{"formula": "monoclinic SiGe", "sg": "Cm, #8", "case": "+3% uniaxial strain along [100]", "xc": "GFN1-xTB (tight binding)", "elastic strain energy [meV/atom]": 6.061, "longitudinal stress in uniaxial tension (+) or compression (−) [GPa]": 2.789}